Computed values

ordered Cd0.5Hg0.5S [P-4m2, No. 115]
functional: PBE+D3(BJ)
lowest optical phonon at the zone centre (negative if imaginary): 30.51 cm⁻¹

ordered Sc0.6In0.4N [I4/mmm, No. 139], biaxially strained by -3% in the (001) plane, cell otherwise fixed
functional: PBEsol
lowest optical phonon at the zone centre (negative if imaginary): -131.0 cm⁻¹

calcite-type BO3V
functional: PBEsol
lowest optical phonon at the zone centre (negative if imaginary): 249.8 cm⁻¹

h-BN [P63/mmc]
functional: LDA
lowest optical phonon at the zone centre (negative if imaginary): 40.68 cm⁻¹

CdHg2Se3 [C222]
functional: MACE-MPA-0 (machine-learned potential)
lowest optical phonon at the zone centre (negative if imaginary): 15.66 cm⁻¹

MoO12Te3 [Im-3m, No. 229]
functional: MACE-MPA-0 (machine-learned potential)
lowest optical phonon at the zone centre (negative if imaginary): -171.1 cm⁻¹

CdCl2 [R-3m, No. 166], (0001) plane strained biaxially by +1.5%
functional: LDA
lowest optical phonon at the zone centre (negative if imaginary): 137.5 cm⁻¹

PdPtSe2S2, sheet
functional: optB88-vdW
lowest optical phonon at the zone centre (negative if imaginary): 88.08 cm⁻¹

ordered AlP0.6As0.4 [R3m, No. 160]
functional: MACE-MPA-0 (machine-learned potential)
lowest optical phonon at the zone centre (negative if imaginary): 63.12 cm⁻¹

YTiO3 [R3c]
functional: SevenNet-l3i5 (machine-learned potential)
lowest optical phonon at the zone centre (negative if imaginary): 137.9 cm⁻¹

Al4TaTi [F222, No. 22]
functional: EAM (force field)
lowest optical phonon at the zone centre (negative if imaginary): 47.23 cm⁻¹

ordered Mg0.5Zn0.5O [P-4m2, No. 115], (001) plane strained biaxially by +0.5%
functional: PBE
lowest optical phonon at the zone centre (negative if imaginary): 182.7 cm⁻¹

CuAu-ordered In0.5Ga0.5Sb, +2% uniaxial deformation along [110]
functional: PBE
lowest optical phonon at the zone centre (negative if imaginary): 43.64 cm⁻¹

SnSi3 [R3m], -3% uniaxial strain along [0001]
functional: PBEsol
lowest optical phonon at the zone centre (negative if imaginary): 63.18 cm⁻¹

CoCuSi2 [Pmc2_1, No. 26]
functional: MACE-MPA-0 (machine-learned potential)
lowest optical phonon at the zone centre (negative if imaginary): 120.0 cm⁻¹

B3 AlP, (001) plane strained biaxially by +2.25%
functional: PBE
lowest optical phonon at the zone centre (negative if imaginary): 412.9 cm⁻¹
mean electronic relative permittivity: 8.202
long-wavelength refractive index (mean over directions): 2.864
birefringence (extraordinary less ordinary index): -0.040
lab value: unstrained AlP (F-43m): electronic permittivity = 7.54, refractive index = 2.97 (at the band gap energy)

antifluorite Mg2Sn [Fm-3m, No. 225]
functional: PBE+D3
lowest optical phonon at the zone centre (negative if imaginary): 191.5 cm⁻¹

InSbSe3 [R3m, No. 160], (0001) plane strained biaxially by +1.5%
functional: rVV10
lowest optical phonon at the zone centre (negative if imaginary): 43.79 cm⁻¹

SnZr3S2Se6 [Pm]
functional: GFN1-xTB (tight binding)
remark: doubtful: it relaxed to a cell whose proportions differ from the given one's by over 8%
lowest optical phonon at the zone centre (negative if imaginary): 19.69 cm⁻¹

Sn4S5Se3 [P3m1]
functional: LDA
lowest optical phonon at the zone centre (negative if imaginary): 19.68 cm⁻¹

AlGaInO6Sc [R3, No. 146], +1.5% uniaxial deformation along [0001]
functional: SevenNet-0+D3(BJ) (machine-learned potential)
lowest optical phonon at the zone centre (negative if imaginary): 145.1 cm⁻¹

SSe3Sn7Te3 [Cm, No. 8]
functional: PET-OMat-S (machine-learned potential)
lowest optical phonon at the zone centre (negative if imaginary): -83.56 cm⁻¹

Fe2KO4Sc [P4/mmm, No. 123]
functional: PET-OMat-S (machine-learned potential)
lowest optical phonon at the zone centre (negative if imaginary): -145.5 cm⁻¹

beta-Ge2Mo [I4/mmm, No. 139], (001) plane strained biaxially by +1%
functional: PBEsol
lowest optical phonon at the zone centre (negative if imaginary): 185.3 cm⁻¹

InGaS2 [R3m]
functional: PBE+D3(BJ)
lowest optical phonon at the zone centre (negative if imaginary): 55.33 cm⁻¹

B2 AlSc [Pm-3m, No. 221], (111) plane strained biaxially by +1.5%
functional: PBE
lowest optical phonon at the zone centre (negative if imaginary): 258.1 cm⁻¹

Cl3Si [C2/m, No. 12], shear strain of +6.75% between the [010] and [100] directions
functional: r2SCAN+D3(BJ)
lowest optical phonon at the zone centre (negative if imaginary): 28.60 cm⁻¹

Mn2NiPt [Pmmm, No. 47]
functional: PET-OMat-S (machine-learned potential)
lowest optical phonon at the zone centre (negative if imaginary): 129.0 cm⁻¹

MoNSb [P4/nmm, No. 129]
functional: MACE-MPA-0 (machine-learned potential)
lowest optical phonon at the zone centre (negative if imaginary): -149.5 cm⁻¹

ZrRu3B2 [P6/mmm]
functional: SevenNet-l3i5 (machine-learned potential)
lowest optical phonon at the zone centre (negative if imaginary): 26.05 cm⁻¹

CO8Si3 [C2/m, No. 12]
functional: PBEsol
lowest optical phonon at the zone centre (negative if imaginary): -416.2 cm⁻¹

ordered CdSe0.5Te0.5 [P3m1, No. 156], (0001) plane strained biaxially by +1.6%
functional: PBEsol
lowest optical phonon at the zone centre (negative if imaginary): 29.87 cm⁻¹